First-principles data

r²SCAN+U gives W6Ti4O25 [I-4, No. 82] a density of 6.26 g/cm³, an energy above competing phases of 44 meV/atom and a states at Fermi level of 0.06 per eV per atom.
RPBE predicts that an AlLa4Te3(100) slab [Pm-3m, No. 221] (remark: on the La2AlTe side of (100), next to La, at a higher saddle than the lowest, with the bond at 1.17 Å) has a transition-state energy for splitting N2 in RPBE of 0.21 eV.
HSE06 with spin-orbit coupling where it matters, at 300 K predicts that BiIF2 [P-3m1, No. 164] has a density-of-states mass of the holes in HSE06 of 1.42 mₑ.
r2SCAN gives a titanium(IV) nitride(0001) slab [P-3m1, No. 164] (remark: on (0001), O next to Ti, H to N) an energy of H2O's fragments side by side in r2SCAN of -1.02 eV.
G0W0 with spin-orbit coupling predicts that WAl2N4 [R-3, No. 148] has a calculated band gap of 4.3 eV.
r²SCAN+U predicts that a tungsten dioxide(221) slab [P4_2/mnm, No. 136] has a surface energy of 1.7 J/m2.
r2SCAN predicts that OsSc2Si2 [C2/m, No. 12] has a density of 6.48 g/cm³, an energy above competing phases of 10 meV/atom, a cohesive energy of 5.98 eV/atom and a states at Fermi level of 0.51 per eV per atom.
band alignment (HSE06, as a correction to r²SCAN+rVV10) gives an Al2MgTe4(100) slab [I-4, No. 82] (atoms: as cut, against: water) a margin for making hydrogen at pH 7 by HSE06 of 0.27 eV, a margin for making oxygen at pH 7 by HSE06 of 1.44 eV and a limiting margin for splitting neutral water by HSE06 of 0.27 eV.